Simulation summary

## LaPtGe2Al (space group I4mm)
r2SCAN+SOC results
cell volume per atom: 20.1 Å³/atom

## tetragonal ZnNi2Si2 (space group I4/mmm, No. 139)
GGA-PBEsol results
calculated E_gap: 0.00 eV

## tetragonal K2AgSbO4 (space group I-4, No. 82)
GGA-PBEsol results
lowest Γ-point phonon frequency excluding acoustic modes (imaginary reported as negative): -44.54 cm⁻¹

## cubic TaNi3 (space group Pm-3n, No. 223)
MS1 results
calculated E_gap: 0.00 eV

## In3BN2P2 (space group P3m1)
r2SCAN+D3(BJ) results
density of states within about 0.2 eV of the Fermi energy: 0.088 states/eV per atom

## wolframite-type InVO4 (space group P2/c)
HSE12s results
calculated E_gap: 3.33 eV

## tetragonal Na2HgTe2 (space group I4/mmm, No. 139)
DFT-LDA results
CBM effective mass: 0.22 m_e

## orthorhombic InGa2P3 (space group Imm2, No. 44)
B1WC results
calculated direct band gap: 2.098 eV

## tetragonal ordered Ta0.5Nb0.5Ru2Pt (space group I4/mmm, No. 139)
HSE results
cell volume per atom: 14.6 Å³/atom

## rhombohedral FrPbF3 (space group R3c, No. 161)
r²SCAN results
CBM effective mass: 1.02 m_e

## tetragonal ErSeF (space group P4/nmm, No. 129), on the lattice of ErSF
GGA-PBEsol results
net spin moment: 0.96 Bohr magnetons per atom

## monoclinic ordered Cs0.5Rb0.5Br2 (space group C2/m, No. 12)
WC results
remark: doubtful: it includes the strain energy of another functional's geometry
mixing energy relative to CsBr2 and RbBr2 in the C2/m structure: 2.150 meV per atom